cubic SiC (F-43m, no. 216), substitutional Mo on the Si site at the C-core 90° Shockley partial, Burgers vector 1/6⟨112⟩, line along ⟨110⟩, glide plane (111), core structure: glide set, with the double-period reconstruction, one defect per 12.3 Å of line
functional: HSE06 on r2SCAN geometries
remark: the same calculation in r2SCAN missed its lab check in Si
binding energy to the dislocation (positive = attractive) at a Fermi level 0.55 eV above the VBM: 1.07 eV
binding energy to the dislocation (positive = attractive) at a Fermi level 2.23 eV above the VBM: 1.77 eV